First-principles data

We ran optB86b-vdW on LiCuAl2Te4 (I-4) and found that its energy of formation is -0.5 eV/atom.
We ran r2SCAN on orthorhombic CrMn2AlB4 (#47) (ISPIN = 1) and found that its bulk modulus is 269 GPa.
We ran r2SCAN, with faces that a learned potential relaxed and DFT didn't on hexagonal ordered Sc1.5In0.5N (#194) (face: (0 0 1)) and found that its formation energy of a 5 nm particle, from slabs that a learned potential relaxed and DFT didn't is -1.422 eV per atom.
When rhombohedral In3VO6 (#148) (element: V) is calculated with PBEsol+U+V, the mean U by linear response is 6.04 eV, the mean V to the ligands by linear response is 1.01 eV and the d share of the valence-band top by PBEsol+U+V is 41 %.